| Crystal | System | Theory | Remark | Energy of the crystal that it was cut from relative to the bulk monoclinic (P21/c) phase [meV per cation] |
|---|---|---|---|---|
| free-standing (011) slab of polar orthorhombic (Pca21) Hf₀.₅Zr₀.₅O₂ with 12 cation layers | polar axis: c, ordering: alternate Hf and Zr planes, adsorbates: none | r2SCAN+rVV10 | not checked against measurements | 38.7 |